Computed values

| compound | method | shortest Ga-F bond in the coordination sphere of the central atom [angstrom] | longest Ga–F distance from central atom to ligand [angstrom] | r(Ga-S) between the central atom and the ligand [angstrom] | IAO partial charge of the central Ga atom [e] | Bader charge of the central Ga atom [e] |
|---|---|---|---|---|---|---|
| gaseous GaF3(SMe2) | PBE0-D3(BJ) | 1.746 | 1.760 | 2.390 | 1.35 | 1.99 |